Calculated properties

Formula & Symmetry & Case & Functional & Remark & Result \\
\hline
Ta3Pt4 & - & (110) film, about 7 Å thick & EV93 & - & density of states within about 0.2 eV of the Fermi level 0.632 states/eV per atom \\
YRhAl$_4$Ge$_2$ & R-3m & (11-20)-oriented surface, film thickness 8.2 Å & HSE06 & - & density of states within about 0.2 eV of the Fermi level 0.287 states/eV per atom \\
TaW4Mo5 & P4/mmm & (101) surface, 12.4 Å film & PBEsol & doubtful & density of states within about 0.2 eV of the Fermi level 0.704 states/eV per atom \\
Mg3La4Sc & - & (110) film, about 11 Å thick & SOGGA & - & density of states within about 0.2 eV of the Fermi level 1.348 states/eV per atom \\
Ta3V2C5 & I4/mmm & (110) surface, 8.7 Å film & optPBE-vdW & - & density of states within about 0.2 eV of the Fermi level 0.560 states/eV per atom \\
WTiSiC$_3$ & P3m1 & (11-20)-oriented surface, film thickness 6.3 Å & PBEsol & - & density of states within about 0.2 eV of the Fermi level 0.403 states/eV per atom \\
CaScTiPt2 & I-4m2 & (100) surface, 10.9 Å film & HISS & - & density of states within about 0.2 eV of the Fermi level 0.627 states/eV per atom \\
SrAg$_2$Zn & R-3m & (11-20)-oriented surface, film thickness 6.8 Å & r2SCAN & - & density of states within about 0.2 eV of the Fermi level 0.454 states/eV per atom \\
CaFeCoC$_2$ & I-4m2 & - & LDA & - & density of states within about 0.2 eV of the Fermi level 0.420 states/eV per atom \\
Au$_3$Ga$_2$Al & Pmmn & (001)-oriented surface, film thickness 5.2 Å & r2SCAN & - & density of states within about 0.2 eV of the Fermi level 0.325 states/eV per atom \\
Ti$_3$InS$_6$ & R-3 & - & r2SCAN & - & density of states within about 0.2 eV of the Fermi level 0.415 states/eV per atom \\
WTi$_2$SiC$_4$ & P3m1 & - & SOGGA & - & density of states within about 0.2 eV of the Fermi level 0.332 states/eV per atom \\
Pt$_5$In & Cmmm & (010)-oriented surface, film thickness 11.9 Å & r2SCAN+D3(BJ)+SOC & - & density of states within about 0.2 eV of the Fermi level 0.918 states/eV per atom \\
Ca$_2$Pd$_2$Cu & Immm & (100)-oriented surface, film thickness 4.2 Å & r2SCAN & doubtful & density of states within about 0.2 eV of the Fermi level 0.513 states/eV per atom \\
Ru$_2$Ni$_2$Cu & I4/mmm & - & r2SCAN & - & density of states within about 0.2 eV of the Fermi level 0.866 states/eV per atom \\
TiTa & P4/nmm & (100)-oriented surface, film thickness 11.4 Å & PBEsol & - & density of states within about 0.2 eV of the Fermi level 1.533 states/eV per atom \\
Ca$_2$Ni$_2$Ge & C2/c & - & HSE06 & - & density of states within about 0.2 eV of the Fermi level 0.388 states/eV per atom \\
RuRh$_3$ & - & (100) thin film, roughly 8 angstroms thick & r2SCAN & - & density of states within about 0.2 eV of the Fermi level 1.640 states/eV per atom \\
NbMo$_8$ & I4/mmm & (110)-oriented surface, film thickness 13.3 Å & r2SCAN & - & density of states within about 0.2 eV of the Fermi level 0.679 states/eV per atom \\
Nb2C & Pnma & (010) surface, 7.7 Å film & HSE06 & - & density of states within about 0.2 eV of the Fermi level 0.449 states/eV per atom \\
Mg$_2$CuAl & - & (0001) thin film, thickness ≈ 13 Å, indices referred to the ordered cell & r2SCAN & - & density of states within about 0.2 eV of the Fermi level 0.320 states/eV per atom \\
NbFe2Te3 & P21/m & sheet, 2 layers & rVV10 & - & density of states within about 0.2 eV of the Fermi level 0.445 states/eV per atom; spin polarisation near the Fermi level -9.78 %; largest spin moment on one atom 2.425 μB \\
IrCo$_2$Ni & P-6m2 & (11-20)-oriented surface, film thickness 7.8 Å & r2SCAN+rVV10 & - & density of states within about 0.2 eV of the Fermi level 0.912 states/eV per atom; spin polarisation near the Fermi level -62.85 %; largest spin moment on one atom 2.196 μB \\
Rh$_4$Ni$_5$ & - & (100) thin film, t$_{film}$ ≈ 8 Å, surface ∥ parent {110}_cubic & PBEsol & - & density of states within about 0.2 eV of the Fermi level 1.808 states/eV per atom; spin polarisation near the Fermi level -27.04 %; largest spin moment on one atom 0.814 μB \\